Crystal, Space group, Case, Method, Remark, Result
PZT 25/75, I4mm, "titanium on the zirconium site (Ti_Zr), in the growth that favours it most", r2SCAN with HSE06 band edges, "further charges may be stable; Its formation energy is below zero at every Fermi level, so either the crystal takes up this defect in bulk, or a competing phase that would limit it isn't listed", E_form at the VBM (q = 0) -0.26 eV
zinc tantalate, P42/mnm, "substitutional cobalt impurity at the zinc site (Co_Zn), in the growth that favours it most", r2SCAN with HSE06 band edges, further charges may be stable, E_form at the VBM (q = 0) 0.00 eV
luzonite-type Ga3AlAs4, -, "vacancy on the aluminum sublattice (V_Al), in the growth that favours it most", r2SCAN with HSE06 band edges, -, E_form at the VBM (q = +3) 1.95 eV; E_form at the VBM (q = +2) 2.33 eV; E_form at the VBM (q = +1) 2.47 eV; E_form at the VBM (q = -3) 4.95 eV
3C-silicon carbide, -, "substitutional tungsten impurity at the silicon site (W_Si), in the growth that favours it most", r2SCAN with HSE06 band edges, -, E_form at the VBM (q = +2) 1.14 eV
B8 barium monoxide, -, "substitutional lanthanum impurity at the barium site (La_Ba), in the growth that favours it most", r2SCAN with HSE06 band edges, further charges may be stable, E_form at the VBM (q = +2) -2.81 eV; E_form at the VBM (q = +1) -3.05 eV; E_form at the VBM (q = 0) 0.74 eV
β-zinc oxalate, -, "substitutional sulfur impurity at the oxygen site (S_O), site 4e at 0.2 0.2 0.82, in the growth that favours it most", r2SCAN with HSE06 band edges, further charges may be stable, E_form at the VBM (q = +1) 0.30 eV
Sb2TeSe2, R3m, "Mn on Sb's site, site 3a at 0 0 0.21, in the growth that favours it most", r2SCAN+rVV10 with HSE06 band edges, further charges may be stable, E_form at the VBM (q = -1) 0.25 eV
MgHg3S4, P-43m, "substitutional manganese impurity at the magnesium site (Mn_Mg), in the growth that favours it most", r2SCAN+rVV10 with HSE06 band edges, -, E_form at the VBM (q = +3) -0.37 eV; E_form at the VBM (q = +2) -0.45 eV; E_form at the VBM (q = +1) -0.36 eV; E_form at the VBM (q = 0) -0.07 eV
polar orthorhombic hafnia, Pca21, "substitutional erbium impurity at the hafnium site (Er_Hf), in the growth that favours it most", r2SCAN with HSE06 band edges, -, E_form at the VBM (q = +1) 1.28 eV; E_form at the VBM (q = 0) 1.76 eV; E_form at the VBM (q = -1) 2.55 eV
forsterite (Mg2SiO4), Pnma, "Si on Mg's site, site 4c at 0.22 0.25 0.49, in the growth that favours it most", r2SCAN with HSE06 band edges, further charges may be stable, E_form at the VBM (q = +1) -0.24 eV
tellurium dioxide, Fdd2, "substitutional carbon impurity at the oxygen site (C_O), in the growth that favours it most", r2SCAN with HSE06 band edges, -, E_form at the VBM (q = +3) -1.75 eV
BaZn2Si2O7, Cmcm, "La on Ba's site, in the growth that favours it most", r2SCAN with HSE06 band edges, further charges may be stable, E_form at the VBM (q = +1) -2.60 eV